* Ba3In2O6 [I4/mmm]: r²SCAN+rVV10 G 43 GPa, Young's modulus E 113 GPa
* Hf1 Nb1 Te4 [P-3m1, #164]: r²SCAN+rVV10 G 23 GPa, Young's modulus E 55 GPa
* Fe3 Nb1 Ni12 [P4/mmm, #123]: r²SCAN G 104 GPa, Young's modulus E 269 GPa
* ordered Mg0.25Zn0.75S [P-43m, #215]: r²SCAN G 30 GPa, Young's modulus E 80 GPa
* C6 Hf5 Ta1 [C2/m, #12]: r²SCAN G 210 GPa, Young's modulus E 498 GPa
* Mg4 Mo2 O9 [P-3c1, #165]: r²SCAN+rVV10 G 81 GPa, Young's modulus E 209 GPa
* CuHf4N3 [R-3m]: r²SCAN G 117 GPa, Young's modulus E 296 GPa
* NbO (niobium monoxide) [Pm-3m, #221]: r²SCAN G 159 GPa, Young's modulus E 395 GPa
* double perovskite barium zinc tungstate: r²SCAN G 62 GPa, Young's modulus E 163 GPa
* SmNiSi3 [Cmmm]: r²SCAN G 93 GPa, Young's modulus E 223 GPa
* Ca5 P12 Ru19 [P-62m, #189]: r²SCAN G 71 GPa, Young's modulus E 192 GPa
* Cd1 Cu2 Ge1 S3 Te1 [Cm, #8]: r²SCAN G 27 GPa, Young's modulus E 71 GPa
* Ni6 Pr12 Sb1 [Im-3, #204]: r²SCAN+rVV10 G 13 GPa, Young's modulus E 36 GPa
* O6 Ti1 Zr2 [P42/mnm, #136]: r²SCAN+rVV10 G 104 GPa, Young's modulus E 270 GPa
* Lu3 Sm1 [P63/mmc, #194]: r²SCAN G 30 GPa, Young's modulus E 73 GPa
* C1 N2 O2 Ti5 [R-3m, #166]: r²SCAN G 147 GPa, Young's modulus E 368 GPa